Calculations on the (101) face of Au4Cu (I4/mmm, #139) (5.7 Å film) with HSE06 yield an average DOS within approximately ±0.2 eV of the Fermi level of 0.261 states/eV per atom. With PBEsol, we obtain for the (010) surface of HfTa2C2 (Immm) (6.5 Å film) an average DOS within approximately ±0.2 eV of the Fermi level of 0.463 states/eV per atom. Calculations on the (110) face of Mg5Rh4Pd (P4/mmm, #123) (6.6 Å film) with PBEsol (remark: doubtful) yield an average DOS within approximately ±0.2 eV of the Fermi level of 0.956 states/eV per atom. Calculations on the (001) face of FeNi2 (Cmcm, #63) (8.7 Å film) with HISS (remark: doubtful: the cells may be in different spin or electronic states, so their differences needn't come from the stated change) yield an average DOS within approximately ±0.2 eV of the Fermi level of 0.205 states/eV per atom, a degree of spin polarisation around E_F of 24.72 % and a largest atomic spin magnetic moment of 3.466 μ_B. Calculations on the (010) face of Zr6C5O (C2/m, #12) (14.8 Å film) with HSE06 yield an average DOS within approximately ±0.2 eV of the Fermi level of 0.273 states/eV per atom. With r2SCAN, we obtain for the (100) face of Sc2AgGa2 (P4/mbm, #127) (10.1 Å film) an average DOS within approximately ±0.2 eV of the Fermi level of 0.848 states/eV per atom. Calculations on a slab model of the (111) surface of YbTl3 (about 8 Å thick, with Pb for the outermost Tl) with PBEsol (remark: doubtful) yield an average DOS within approximately ±0.2 eV of the Fermi level of 0.222 states/eV per atom. With HSE06, we obtain for the (100) face of Pd2Au5Ag2 (C2/m, #12) (8.5 Å film) an average DOS within approximately ±0.2 eV of the Fermi level of 0.199 states/eV per atom. Calculations on the (100) face of ZrAu3 (Pmmn, #59) (12.0 Å film) with PBEsol yield an average DOS within approximately ±0.2 eV of the Fermi level of 0.594 states/eV per atom. Calculations on the (11-20) face of Pt3Pd2Zn4 (P-3m1, #164) (6.4 Å film) with r2SCAN+D3(BJ)-ATM yield an average DOS within approximately ±0.2 eV of the Fermi level of 0.338 states/eV per atom. Calculations on W6Ag (R-3, #148) with TM yield an average DOS within approximately ±0.2 eV of the Fermi level of 0.557 states/eV per atom. Calculations on the (110) surface of TiTa2NbC4 (P4mm) (6.6 Å film) with r2SCAN (remark: doubtful) yield an average DOS within approximately ±0.2 eV of the Fermi level of 0.232 states/eV per atom. With r2SCAN, we obtain for the (101) surface of AuCu (I41/amd) (10.3 Å film) an average DOS within approximately ±0.2 eV of the Fermi level of 0.293 states/eV per atom. Calculations on the (11-20) face of V4C3 (R-3m, #166) (5.8 Å film) with PBEsol yield an average DOS within approximately ±0.2 eV of the Fermi level of 0.750 states/eV per atom. Calculations on the (10-10) surface of SrIn5 (P6/mmm) (9.0 Å film) with TM yield an average DOS within approximately ±0.2 eV of the Fermi level of 0.461 states/eV per atom. With PBEsol, we obtain for the (100) face of Ru3Ir (Imm2, #44) (8.1 Å film) an average DOS within approximately ±0.2 eV of the Fermi level of 1.487 states/eV per atom. With LDA, we obtain for the (100) surface of CaPd2SiP (I4mm) (6.2 Å film) an average DOS within approximately ±0.2 eV of the Fermi level of 0.508 states/eV per atom. With r2SCAN, we obtain for the (11-20) face of Mo3Ru5 (P-6m2, #187) (6.8 Å film) an average DOS within approximately ±0.2 eV of the Fermi level of 1.105 states/eV per atom. With LDA, we obtain for a slab model of the (111) surface of IrRh3 (about 11 Å thick, with Pt for the outermost Ir) an average DOS within approximately ±0.2 eV of the Fermi level of 1.332 states/eV per atom. Calculations on the (010) surface of Sc3NiZn2 (Cmmm) (20.6 Å film) with rVV10 yield an average DOS within approximately ±0.2 eV of the Fermi level of 0.855 states/eV per atom. With HSE06, we obtain for a slab model of the (100) surface of SrMgPd (about 8 Å thick, with Ni for the outermost Pd) an average DOS within approximately ±0.2 eV of the Fermi level of 0.349 states/eV per atom. Calculations on the (110) surface of CaMgYZn (F-43m) (5.2 Å film) with r2SCAN+SOC yield an average DOS within approximately ±0.2 eV of the Fermi level of 0.618 states/eV per atom. Calculations on the (100) face of SrAu2Al2 (I4/mmm, #139) (4.3 Å film) with rev-vdW-DF2 yield an average DOS within approximately ±0.2 eV of the Fermi level of 0.851 states/eV per atom. Calculations on the (110) face of VMn2Co (Fm-3m, #225) (4.0 Å film) with MS-PBEl (remark: doubtful) yield an average DOS within approximately ±0.2 eV of the Fermi level of 0.625 states/eV per atom, a degree of spin polarisation around E_F of -37.48 % and a largest atomic spin magnetic moment of 3.488 μ_B. Calculations on the (11-20) face of Hf4SbAs2P (P-6m2, #187) (9.4 Å film) with vdW-DF3-opt1 yield an average DOS within approximately ±0.2 eV of the Fermi level of 0.564 states/eV per atom. With vdW-DF3-opt2, we obtain for the (10-11) surface of AlB2-type ScB2 (P6/mmm) (4.3 Å film) an average DOS within approximately ±0.2 eV of the Fermi level of 0.686 states/eV per atom. Calculations on the (11-20) face of Ru5Ni3 (P-6m2, #187) (4.0 Å film) with r2SCAN yield an average DOS within approximately ±0.2 eV of the Fermi level of 1.669 states/eV per atom. Calculations on Au2AgZn4 (R-3m, #166) with r2SCAN+SOC yield an average DOS within approximately ±0.2 eV of the Fermi level of 0.268 states/eV per atom. With PBEsol, we obtain for the (11-20) face of Co2AgCu (R-3m, #166) (5.2 Å film) an average DOS within approximately ±0.2 eV of the Fermi level of 1.078 states/eV per atom, a degree of spin polarisation around E_F of -61.87 % and a largest atomic spin magnetic moment of 1.864 μ_B. With r2SCAN, we obtain for RuSn4 (Ccce) (remark: doubtful: this method may have relaxed the cell to another structure than the given one) an average DOS within approximately ±0.2 eV of the Fermi level of 0.441 states/eV per atom. Calculations on the (010) surface of Y6AsSb5 (C2/m) (6.4 Å film) with r2SCAN yield an average DOS within approximately ±0.2 eV of the Fermi level of 0.393 states/eV per atom. Calculations on the (110) face of AgCuSn (F-43m, #216) (10.7 Å film) with optB86b-vdW (remark: doubtful) yield an average DOS within approximately ±0.2 eV of the Fermi level of 0.444 states/eV per atom.